Simulation summary

r²SCAN gives the (110) face of tetragonal cupric chromite (I4₁/amd, no. 141) (half a plane of Cu termination above 2 O) an outer atoms move out from slab middle (Cu) of -0.72 Å. r2SCAN+rVV10 gives the (010) face of Ba₃Mg₂As₄ (barium magnesium arsenide) (C2/m, no. 12) (Ba₃Mg₂As₄ termination above Ba₃Mg₂As₄) an outer atoms move out from slab middle (Mg) of -0.10 Å. r2SCAN+U predicts that the (10-11) surface of CoPtO2 (R-3m) (ending in half a plane of Co over O) has an outer atoms move out from slab middle (Co) of -0.25 Å. r2SCAN+rVV10 predicts that the (102) face of AgBaTeF (P4/nmm, no. 129) (AgF termination above Te) has an outer atoms move out from slab middle (Ag) of -0.60 Å and an outer atoms move out from slab middle (F) of -0.11 Å. r²SCAN predicts that the (0001) face of Zr₆N (zirconium nitride) (P3̄1m, no. 162) (3 Zr termination above N) has an outer atoms move out from slab middle (Zr) of -0.03 Å. r²SCAN gives the (101̄1) face of ordered Ga₀.₂₅Al₁.₇₅O₃ (R3̄, no. 148) (4 O termination above GaAl₃) an outer atoms move out from slab middle (O) of -0.04 Å. r²SCAN predicts that the (010) surface of MgZn2O3 (Imm2) (ending in ZnO over MgO) has an outer atoms move out from slab middle (O) of -0.04 Å and an outer atoms move out from slab middle (Zn) of -0.22 Å. r²SCAN predicts that the (100) face of FeSbS (P2₁/c, no. 14) (Sb termination above Fe) has an outer atoms move out from slab middle (Sb) of 0.03 Å. r²SCAN predicts that the (100) surface of half-Heusler NbRuSb (F-43m) (ending in half a plane of Ru over NbSb) has an outer atoms move out from slab middle (Ru) of -0.36 Å. r²SCAN predicts that the (010) face of FeCo₆Al₅ intermetallic (Cmmm, no. 65) (Co₂Al₂ termination above FeCo₂Al) has an outer atoms move out from slab middle (Al) of 0.01 Å and an outer atoms move out from slab middle (Co) of -0.03 Å. r²SCAN predicts that the (110) face of In₂Cr₃O₈ (indium chromium oxide) (C2/m, no. 12) (O termination above O and In) has an outer atoms move out from slab middle (O) of 0.05 Å. r²SCAN predicts that the (001) face of La₆Co₁₃Sn intermetallic (I4/mcm, no. 140) (half a plane of Sn termination above 2 La) has an outer atoms move out from slab middle (Sn) of -0.29 Å. r²SCAN gives the (110) face of strontium bismuth niobium oxide (SrBi₂Nb₂O₉) (Cmc2₁, no. 36) (O termination above Bi, O and NbO) an outer atoms move out from slab middle (O) of -0.17 Å. r²SCAN predicts that the (130) face of RbGd₂CuS₄ (rubidium gadolinium copper sulfide) (Cmcm, no. 63) (half a plane of Cu termination above Rb) has an outer atoms move out from slab middle (Cu) of -0.56 Å. r2SCAN+rVV10 gives the (001) face of NH₄SnSO₄F (P2₁/c, no. 14) (HO (out of HO₂) termination above O, NS (out of NHS), H (out of NHS), O, 2 H, F, O (out of HO₂), Sn, Sn, HO₂, F, O, 2 H, O, NHS, NHS, O, 2 H, O, F, HO₂ and Sn) an outer atoms move out from slab middle (H) of 0.04 Å and an outer atoms move out from slab middle (O) of -0.21 Å. r²SCAN predicts that the (130) face of Y₃GaO (yttrium gallium oxide) (Cmcm, no. 63) (Ga termination above Y) has an outer atoms move out from slab middle (Ga) of -0.14 Å. r²SCAN predicts that the (100) surface of AgBF4 (Pnma) (ending in F over Ag) has an outer atoms move out from slab middle (F) of 0.19 Å. r²SCAN predicts that the (101) face of TbAu₂Si₂ (terbium gold silicide) (I4/mmm, no. 139) (half a plane of Tb termination above Au) has an outer atoms move out from slab middle (Tb) of -0.40 Å. r²SCAN gives the (011̄2) face of Zr₃Ru₄In intermetallic (R3̄m, no. 166) (half a plane of Zr termination above 2 Ru) an outer atoms move out from slab middle (Zr) of -0.26 Å. r²SCAN gives the (100) face of nickel monophosphide (NiP) (Cmc2₁, no. 36) (P termination above Ni) an outer atoms move out from slab middle (P) of 0.07 Å. r²SCAN gives the (001) face of MnCoB₃ (manganese cobalt boride) (Cmcm, no. 63) (MnCoB₃ termination above MnCoB₃) an outer atoms move out from slab middle (Mn) of -0.05 Å and an outer atoms move out from slab middle (Co) of -0.15 Å. r2SCAN+U+rVV10 gives the (010) face of manganese disulfate (Mn(SO₄)₂) (C2/m, no. 12) (2 O termination above MnS₂O₄) an outer atoms move out from slab middle (O) of 0.03 Å. r²SCAN gives the (001) face of rutile palladium(IV) oxide (half a plane of PdO₂ termination above PdO₂) an outer atoms move out from slab middle (Pd) of -0.10 Å and an outer atoms move out from slab middle (O) of -0.02 Å. r²SCAN gives the (201) face of Mg₈Ir₂Au intermetallic (C2/m, no. 12) (Mg termination above Mg and Mg) an outer atoms move out from slab middle (Mg) of -0.11 Å. r2SCAN+rVV10 gives the (10-11) surface of CdSn2As2 (R-3m) (ending in half a plane of Cd over Sn) an outer atoms move out from slab middle (Cd) of -0.91 Å. r²SCAN predicts that the (100) surface of Zn3(BO3)2 (P-1) (ending in half a plane of Zn2O4 over Zn) has an outer atoms move out from slab middle (Zn) of -0.20 Å. r²SCAN gives the (101̄0) face of Sc₃IrGa₃Si₂ (scandium iridium gallium silicide) (P6̄2m, no. 189) (Sc termination above Si) an outer atoms move out from slab middle (Sc) of -0.16 Å. r2SCAN+rVV10 predicts that the (100) surface of Bi2OSe2 (P4/nmm) (ending in Bi2OSe2 over Bi2OSe2) has an outer atoms move out from slab middle (O) of -0.34 Å. r²SCAN predicts that the (112̄0) face of Mg₂Sn₃O₈ (magnesium tin oxide) (P6₃mc, no. 186) (O termination above half a plane of Sn₂O₂ and Mg₂SnO₄) has an outer atoms move out from slab middle (O) of -0.01 Å. r²SCAN gives the (110) surface of Nb3Ir (Pm-3n) (ending in half a plane of Nb over Nb and Ir) an outer atoms move out from slab middle (Nb) of -0.25 Å. r²SCAN gives the (001) surface of Ho2SbO2 (I4/mmm) (ending in half a plane of Sb over Ho) an outer atoms move out from slab middle (Sb) of -0.15 Å. r²SCAN predicts that the (100) face of BiMg₂VO₆ (bismuth magnesium vanadium oxide) (Pnma, no. 62) (O termination above O and V) has an outer atoms move out from slab middle (O) of 0.03 Å.